DFT results

According to DFT (PBEsol), hexagonal Ca3P2 [P63/mmc, #194] has a me* of 1.06 m_e.